Computed values

compound; case; functional; remark; ΔE of reaction with adsorbates at infinite separation [eV]
O2(ads) → 2 O(ads) on Ru(0001) with 11.8 preadsorbed O atoms per nm²; 1.02 nm² cell; RPBE//rev-vdW-DF2; not checked against measurements; -2.56
reaction MoHCp(CO)3* → MoHCp(CO)2* + CO* on Mo(110); -; rev-vdW-DF2; this method puts whole depositions too far uphill; -0.61